With PBE+D3(BJ), we obtain for Al₅P₃As₂ [No. 160] ((0001) plane strained biaxially by +3%) a calculated band gap of 1.40 eV.
With AM05, we obtain for MnMg [No. 221] (remark: not the ground state) a volume of 16.3 Å³/atom.
With DFT (PBEsol), we obtain for NbSiC₂ [No. 186] a volume of 12.1 Å³/atom.
Calculations on KO₄Cl [No. 216] with DFT (PBE) yield a lattice constant a of 7.631 Å, a density of 2.071 g/cm³, a mean distance to the nearest neighbour of 1.755 Å, a shortest distance from Cl to its first shell of neighbours of 1.466 Å and a longest distance from Cl to its first shell of neighbours of 1.466 Å. As measured, it has a = 7.47 Å (cubic KClO4 type, form stable above 295 C) and a density of 2.177 g/cm³ (cubic, 613 K, X-ray density, X-ray powder diffraction).